DFT results

## α-cristobalite SiO2(101) with 4.9 single silanols per nm², band of the Si-O stretch of O bonded to Mo and Si (mixed with the Mo-O stretch of O bonded to Mo and Si; one mode per cell) at the reacting site after the step O-MoCl3(OH)* + H2O → O-MoCl2(OH)2* + HCl (earlier: MoCl5 binds at O-H and loses Cl as HCl, then H2O replaces the grafted group's Cl with OH, releasing HCl), 1.6 nm² cell
rev-vdW-DF2 results
remark: such values missed their lab check in r2SCAN+rVV10; the product may have lower forms
harmonic wavenumber: 957 cm-1

## β-Si3N4(0001) with 6.0 NH2 and 6.0 NH per nm², band of the antisymmetric Si-N stretch of N bonded to Hf and two Si (one mode per cell) at the reacting site after the step N-HfCl3* + N2H4 → N-HfCl2(NHNH2)* + HCl (earlier: HfCl4 binds at N-H and loses Cl as HCl), 1.5 nm² cell
DFT (PBEsol) results
remark: such values missed their lab check in r2SCAN+rVV10; the product may have lower forms
harmonic wavenumber: 1041 cm-1

## C (carbon) [Fd-3m, no. 227], Sn<sub>C</sub>–C<sub>i</sub> complex, charge -2, Cs symmetry, local vibrational mode: the 3rd highest of 6 found about its light atoms, mostly of atoms other than the defect's C
HSE06 at r²SCAN's lattice results
remark: the defect has a further local mode, which wasn't calculated
harmonic wavenumber: 1526 cm-1

## monoclinic HfO<sub>2</sub>(001) surface after amination, with 3.8 bridging NH<sub>2</sub> per nm² and 3.8 bridging OH per nm², band of the bend of OH bonded to two Hf (the highest in wavenumber of 3 such; one mode per cell) at the reacting site after the step N-H* + MoO2Cl2 → N-MoO2Cl* + HCl, 1.1 nm² cell
rev-vdW-DF2 results
remark: such values missed their lab check in r2SCAN+rVV10; the product may have lower forms
harmonic wavenumber: 1241 cm-1